Simulation summary

## one Sc atom replacing one Si atom 1.5 Å under the Si-terminated (111) face of CoSi<sub>2</sub>
rev-vdW-DF2 results
Sc height above the topmost atoms of the clean surface: -1.24 Å
Sc off-centering distance: 0.22 Å
nearest Sc–Co separation: 2.43 Å
nearest Sc–Si separation: 2.65 Å
Sc Bader charge: 1.31 e
maximum displacement of the host atoms: 0.39 Å